Calculated properties

Ti2NbN3 (P-1), neutral Ti vacancy (site 1 of 2), 24-atom cell, from the pure elements
functional: MACE-MPA-0 (machine-learned potential)
formation enthalpy: 3.2 eV

wurtzite ZnS (P63mc), neutral S vacancy, 36-atom cell, Zn-rich
functional: DFT-PBE
remark: doubtful: it includes the strain energy of another functional's geometry
formation enthalpy: 1.5 eV